Simulation summary

compound  case  functional  remark  result
amorphous multicomponent oxide with In, Ga and Zn cations in a mole ratio of 1:3:6  In atom (neighbours O at 2.09, 2.12, 2.16, 2.24 and 2.27 Å; nearest metal Ga at 2.87 Å; 3.78 Å from the defect) at an O vacancy (charge +1; the missing O was bonded to 2 Ga and 1 Zn; nearest metals Ga at 1.7 Å, Ga at 1.7 Å, Zn at 2.0 Å, Zn at 3.1 Å and Zn at 3.5 Å)  DFT-r2SCAN  a learned potential made the glass; this form is never the stable one in HSE06  s-projected atomic spin population (PAW sphere) 0.004 electrons; p-orbital spin population in the atom's PAW sphere 0.002 electrons; d-orbital spin population in the atom's PAW sphere 0.000 electrons
amorphous In-Zn oxide (In:Zn = 1:2)  Zn atom (neighbours O at 1.87, 1.99 and 2.04 Å; nearest metal In at 2.66 Å; 3.06 Å from the defect) at an O vacancy holding one H (charge 0; as H on metal; the missing O was bonded to 3 Zn; nearest metals Zn at 1.6 Å, Zn at 1.7 Å, Zn at 2.8 Å, Zn at 3.1 Å and In at 3.2 Å)  DFT-r2SCAN  a learned potential made the glass; this form is never the stable one in HSE06  s-projected atomic spin population (PAW sphere) 0.069 electrons; p-orbital spin population in the atom's PAW sphere 0.068 electrons; d-orbital spin population in the atom's PAW sphere 0.004 electrons
amorphous Ga-Zn oxide (Ga:Zn = 1:2)  H atom (neighbours Zn at 1.85 Å (which has 4 O), Zn at 1.86 Å (4 O); nearest O at 2.37 and 2.47 Å) with the most spin in its sphere at interstitial H (charge 0; as H on metal; nearest metals Zn at 1.9 Å, Zn at 1.9 Å, Zn at 2.8 Å, Ga at 2.9 Å and Ga at 3.4 Å)  DFT-r2SCAN  a learned potential made the glass; the structure isn't a minimum in HSE06; this form is never the stable one in HSE06  s-projected atomic spin population (PAW sphere) 0.236 electrons
amorphous InGaZnO₄ (a-InGaZnO₄)  O atom (neighbours Zn at 1.96 Å (which has 4 O), In at 2.18 Å (4 O), In at 2.19 Å (3 O), In at 2.22 Å (5 O); 3.36 Å from the defect) at an O vacancy holding one H (charge 0; as H on metal; the missing O was bonded to 2 In and 1 Zn; nearest metals In at 1.9 Å, In at 2.2 Å, Zn at 2.4 Å, Ga at 3.4 Å and Ga at 3.6 Å)  HSE06 on r2SCAN geometries  a learned potential made the glass; it may ionize in a larger cell; this form is never the stable one in HSE06  s-projected atomic spin population (PAW sphere) 0.012 electrons; p-orbital spin population in the atom's PAW sphere 0.060 electrons
a-GaZnO (Ga:Zn = 1:1)  Ga atom (neighbours O at 1.81, 1.85 and 1.90 Å; H at 1.62 Å; nearest metal Zn at 3.00 Å; 1.62 Å from the defect) at an O vacancy holding one H (charge 0; as H on metal; the missing O was bonded to 2 Ga and 1 Zn; nearest metals Zn at 1.8 Å, Ga at 1.9 Å, Ga at 2.1 Å, Zn at 3.4 Å and Ga at 3.5 Å)  LAK on r2SCAN geometries  a learned potential made the glass; this form is never the stable one in HSE06  s-projected atomic spin population (PAW sphere) 0.023 electrons; p-orbital spin population in the atom's PAW sphere 0.029 electrons; d-orbital spin population in the atom's PAW sphere 0.003 electrons
amorphous Ga₂O₃ (a-Ga₂O₃)  Ga atom (neighbours O at 1.85, 1.88, 1.90 and 1.97 Å; nearest metal Ga at 2.71 Å; 1.87 Å from the defect) at an O vacancy (charge +1; the missing O was bonded to 3 Ga; nearest metals Ga at 1.8 Å, Ga at 1.9 Å, Ga at 2.6 Å, Ga at 3.1 Å and Ga at 3.5 Å)  HSE06 on r2SCAN geometries  a learned potential made the glass; this form is never the stable one in HSE06  s-projected atomic spin population (PAW sphere) 0.017 electrons; p-orbital spin population in the atom's PAW sphere 0.024 electrons; d-orbital spin population in the atom's PAW sphere 0.010 electrons
a-InZnO (In:Zn = 1:5)  Zn atom (neighbours O at 1.91, 1.96, 2.01 and 2.02 Å; nearest metal In at 2.86 Å; 4.79 Å from the defect) at an O vacancy (charge +1; the missing O was bonded to 4 Zn; nearest metals Zn at 1.8 Å, Zn at 2.1 Å, Zn at 2.3 Å, Zn at 2.6 Å and Zn at 3.6 Å)  HSE06 on r2SCAN geometries  a learned potential made the glass; it may ionize in a larger cell; this form is never the stable one in HSE06  s-projected atomic spin population (PAW sphere) 0.004 electrons; p-orbital spin population in the atom's PAW sphere 0.003 electrons; d-orbital spin population in the atom's PAW sphere 0.001 electrons
amorphous Ga-Zn oxide (Ga:Zn = 5:1)  O atom (neighbours Ga at 1.82 Å (which has 3 O), Ga at 1.86 Å (4 O), Ga at 2.35 Å (5 O); 2.84 Å from the defect) at an O vacancy holding one H (charge 0; as H on metal; the missing O was bonded to 3 Ga and 1 Zn; nearest metals Ga at 1.6 Å, Ga at 1.9 Å, Ga at 2.3 Å, Zn at 2.7 Å and Ga at 3.4 Å)  LAK on r2SCAN geometries  a learned potential made the glass; this form is never the stable one in HSE06  s-projected atomic spin population (PAW sphere) 0.008 electrons; p-orbital spin population in the atom's PAW sphere 0.105 electrons
amorphous In-Ga-Zn oxide (In:Ga:Zn = 5:1:6)  Ga atom (neighbours O at 1.78, 1.84, 1.84 and 1.90 Å; nearest metal Zn at 2.82 Å; 3.33 Å from the defect) at interstitial H (charge 0; as H on metal; nearest metals Zn at 1.7 Å, Zn at 1.7 Å, In at 3.0 Å, Ga at 3.3 Å and Zn at 3.7 Å)  LAK on r2SCAN geometries  a learned potential made the glass; the structure isn't a minimum in HSE06; this form is never the stable one in HSE06  s-projected atomic spin population (PAW sphere) -0.001 electrons; p-orbital spin population in the atom's PAW sphere -0.002 electrons; d-orbital spin population in the atom's PAW sphere 0.002 electrons
amorphous multicomponent oxide with In, Ga and Zn cations in a mole ratio of 1:3:2  Ga atom (neighbours O at 1.83, 1.83, 1.85 and 1.90 Å; nearest metal Ga at 2.98 Å; 3.55 Å from the defect) at interstitial H (charge 0; as H on metal; nearest metals Zn at 1.7 Å, Zn at 1.9 Å, Zn at 2.7 Å, In at 2.8 Å and Zn at 2.8 Å)  DFT-r2SCAN  a learned potential made the glass; this form is never the stable one in HSE06  s-projected atomic spin population (PAW sphere) -0.001 electrons; p-orbital spin population in the atom's PAW sphere 0.000 electrons; d-orbital spin population in the atom's PAW sphere 0.002 electrons
a-InZnO (In:Zn = 1:1)  In atom (neighbours O at 2.05, 2.07, 2.11 and 2.20 Å; H at 2.07 Å; nearest metal Zn at 3.05 Å; 2.07 Å from the defect) at interstitial H (charge 0; as H on metal; nearest metals Zn at 1.7 Å, In at 2.1 Å, In at 2.4 Å, In at 3.0 Å and In at 3.3 Å)  HSE06 on r2SCAN geometries  a learned potential made the glass; the structure isn't a minimum in HSE06; this form is never the stable one in HSE06  s-projected atomic spin population (PAW sphere) -0.007 electrons; p-orbital spin population in the atom's PAW sphere 0.000 electrons; d-orbital spin population in the atom's PAW sphere 0.011 electrons
amorphous multicomponent oxide with In, Ga and Zn cations in a mole ratio of 4:2:3  In atom (neighbours O at 2.08, 2.12, 2.12, 2.18 and 2.22 Å; nearest metal In at 3.21 Å; 4.5 Å from the defect) at an O vacancy (charge +1; the missing O was bonded to 3 In; nearest metals In at 2.1 Å, In at 2.1 Å, In at 2.5 Å, Zn at 2.9 Å and In at 3.3 Å)  HSE06 on r2SCAN geometries  a learned potential made the glass; it may ionize in a larger cell; this form is never the stable one in HSE06  s-projected atomic spin population (PAW sphere) 0.007 electrons; p-orbital spin population in the atom's PAW sphere 0.000 electrons; d-orbital spin population in the atom's PAW sphere 0.000 electrons
amorphous In-Ga oxide (In:Ga = 1:1)  Ga atom (neighbours O at 1.83, 1.83, 1.84, 1.96 and 2.25 Å; nearest metal In at 2.95 Å; 3.95 Å from the defect) at interstitial H (charge 0; as H on metal; nearest metals In at 1.9 Å, Ga at 2.3 Å, In at 2.5 Å, Ga at 2.9 Å and In at 3.1 Å)  LAK on r2SCAN geometries  a learned potential made the glass; the structure isn't a minimum in HSE06; this form is never the stable one in HSE06  s-projected atomic spin population (PAW sphere) -0.002 electrons; p-orbital spin population in the atom's PAW sphere 0.001 electrons; d-orbital spin population in the atom's PAW sphere 0.003 electrons
amorphous multicomponent oxide with In, Ga and Zn cations in a mole ratio of 2:3:1  O atom (neighbours Ga at 1.83 Å (which has 4 O), Ga at 1.96 Å (4 O), Ga at 2.00 Å (5 O); 2.84 Å from the defect) at an O vacancy (charge +1; the missing O was bonded to 1 In and 2 Ga; nearest metals Ga at 1.9 Å, In at 2.6 Å, Ga at 2.8 Å, In at 3.2 Å and Ga at 3.5 Å)  DFT-r2SCAN  a learned potential made the glass; it may ionize in a larger cell; this form is never the stable one in HSE06  s-projected atomic spin population (PAW sphere) 0.009 electrons; p-orbital spin population in the atom's PAW sphere 0.034 electrons
a-GaZnO (Ga:Zn = 2:1)  Zn atom (neighbours O at 1.93, 1.94 and 2.03 Å; nearest metal Ga at 2.64 Å; 3.05 Å from the defect) at an O vacancy holding one H (charge 0; as H on metal; the missing O was bonded to 2 Ga and 1 Zn; nearest metals Ga at 1.9 Å, Ga at 2.0 Å, Zn at 2.1 Å, Ga at 2.6 Å and Zn at 3.1 Å)  LAK on r2SCAN geometries  a learned potential made the glass; this form is never the stable one in HSE06  s-projected atomic spin population (PAW sphere) 0.040 electrons; p-orbital spin population in the atom's PAW sphere 0.048 electrons; d-orbital spin population in the atom's PAW sphere 0.014 electrons
amorphous multicomponent oxide with In, Ga and Zn cations in a mole ratio of 3:1:2  Zn atom (neighbours O at 1.84, 1.93 and 1.95 Å; nearest metal Zn at 2.82 Å; 2.22 Å from the defect) at an O vacancy (charge +1; the missing O was bonded to 1 In, 1 Ga and 2 Zn; nearest metals In at 1.8 Å, Zn at 2.2 Å, Zn at 2.6 Å, Ga at 3.0 Å and Ga at 3.6 Å)  LAK on r2SCAN geometries  a learned potential made the glass; this form is never the stable one in HSE06  s-projected atomic spin population (PAW sphere) 0.002 electrons; p-orbital spin population in the atom's PAW sphere 0.011 electrons; d-orbital spin population in the atom's PAW sphere 0.013 electrons
amorphous In-Ga-Zn oxide (In:Ga:Zn = 4:1:1)  In atom (neighbours O at 2.15, 2.18, 2.19, 2.23, 2.23 and 2.32 Å; nearest metal Zn at 3.15 Å; 3.06 Å from the defect) at interstitial H (charge 0; as H on metal; nearest metals Zn at 2.0 Å, In at 2.2 Å, Zn at 2.6 Å, In at 2.8 Å and In at 3.1 Å)  DFT-r2SCAN  a learned potential made the glass; the structure isn't a minimum in HSE06; this form is never the stable one in HSE06  s-projected atomic spin population (PAW sphere) -0.001 electrons; p-orbital spin population in the atom's PAW sphere -0.001 electrons; d-orbital spin population in the atom's PAW sphere 0.000 electrons
amorphous multicomponent oxide with In, Ga and Zn cations in a mole ratio of 2:1:2  In atom (neighbours O at 2.06, 2.09, 2.12, 2.17 and 2.29 Å; nearest metal In at 3.00 Å; 2.29 Å from the defect) at an O vacancy (charge +1; the missing O was bonded to 2 In and 2 Zn; nearest metals In at 2.3 Å, In at 2.3 Å, Zn at 2.7 Å, Zn at 3.1 Å and In at 3.7 Å)  LAK on r2SCAN geometries  a learned potential made the glass; it may ionize in a larger cell; this form is never the stable one in HSE06  s-projected atomic spin population (PAW sphere) 0.007 electrons; p-orbital spin population in the atom's PAW sphere 0.001 electrons; d-orbital spin population in the atom's PAW sphere 0.002 electrons
amorphous multicomponent oxide with In, Ga and Zn cations in a mole ratio of 1:2:1  O atom (neighbours Ga at 1.91 Å (which has 3 O), Zn at 1.97 Å (4 O), Zn at 2.04 Å (4 O), In at 2.47 Å (6 O); 3.07 Å from the defect) at an O vacancy (charge +1; the missing O was bonded to 1 In and 2 Ga; nearest metals Ga at 1.6 Å, Ga at 2.8 Å, In at 2.8 Å, In at 2.9 Å and Zn at 3.2 Å)  LAK on r2SCAN geometries  a learned potential made the glass; this form is never the stable one in HSE06  s-projected atomic spin population (PAW sphere) 0.005 electrons; p-orbital spin population in the atom's PAW sphere 0.055 electrons
amorphous multicomponent oxide with In, Ga and Zn cations in a mole ratio of 3:1:1  O atom (neighbours Ga at 1.83 Å (which has 4 O), Zn at 2.05 Å (4 O), In at 2.15 Å (6 O); H at 2.27 Å; 2.27 Å from the defect) at interstitial H (charge 0; as H on metal; nearest metals In at 1.9 Å, Ga at 2.0 Å, Zn at 2.4 Å, In at 3.5 Å and Zn at 3.6 Å)  DFT-r2SCAN  a learned potential made the glass; the structure isn't a minimum in HSE06; this form is never the stable one in HSE06  s-projected atomic spin population (PAW sphere) 0.002 electrons; p-orbital spin population in the atom's PAW sphere 0.067 electrons
amorphous In-Zn oxide (In:Zn = 1:3)  Zn atom (neighbours O at 2.00, 2.01, 2.05 and 2.08 Å; H at 1.68 Å; nearest metal Zn at 2.80 Å; 1.68 Å from the defect) at interstitial H (charge 0; as H on metal; nearest metals Zn at 1.7 Å, Zn at 2.0 Å, Zn at 2.2 Å, Zn at 2.7 Å and Zn at 2.8 Å)  HSE06 on r2SCAN geometries  a learned potential made the glass; the structure isn't a minimum in HSE06; this form is never the stable one in HSE06  s-projected atomic spin population (PAW sphere) 0.001 electrons; p-orbital spin population in the atom's PAW sphere 0.018 electrons; d-orbital spin population in the atom's PAW sphere 0.056 electrons
amorphous multicomponent oxide with In, Ga and Zn cations in a mole ratio of 1:4:1  O atom (neighbours Ga at 1.83 Å (which has 5 O), Zn at 1.94 Å (4 O), Zn at 2.04 Å (5 O); 2.35 Å from the defect) at an O vacancy holding two H (charge +1; as two H on metals; the missing O was bonded to 3 Ga and 1 Zn; nearest metals Ga at 1.8 Å, Ga at 2.0 Å, Ga at 2.4 Å, Zn at 2.5 Å and Ga at 3.5 Å)  HSE06 on r2SCAN geometries  a learned potential made the glass; the structure isn't a minimum in HSE06; this form is never the stable one in HSE06  s-projected atomic spin population (PAW sphere) 0.003 electrons; p-orbital spin population in the atom's PAW sphere 0.056 electrons
a-InGaO (In:Ga = 1:2)  In atom (neighbours O at 2.11, 2.15, 2.15 and 2.24 Å; nearest metal Ga at 3.08 Å; 2.11 Å from the defect) with the most spin in its sphere at an O vacancy (charge +1; the missing O was bonded to 1 In and 3 Ga; nearest metals Ga at 2.1 Å, In at 2.1 Å, Ga at 2.2 Å, Ga at 2.4 Å and Ga at 3.2 Å)  DFT-r2SCAN  a learned potential made the glass; it may ionize in a larger cell; this form is never the stable one in HSE06  s-projected atomic spin population (PAW sphere) 0.133 electrons; p-orbital spin population in the atom's PAW sphere 0.066 electrons; d-orbital spin population in the atom's PAW sphere 0.007 electrons
a-InGaO (In:Ga = 3:1)  O atom (neighbours In at 2.08 Å (which has 4 O), In at 2.09 Å (4 O), In at 2.18 Å (6 O); 2.89 Å from the defect) at an O vacancy holding one H (charge 0; as H on metal; the missing O was bonded to 2 In and 1 Ga; nearest metals In at 2.0 Å, In at 2.1 Å, In at 3.4 Å, In at 3.5 Å and In at 3.7 Å)  DFT-r2SCAN  a learned potential made the glass; this form is never the stable one in HSE06  s-projected atomic spin population (PAW sphere) 0.011 electrons; p-orbital spin population in the atom's PAW sphere 0.130 electrons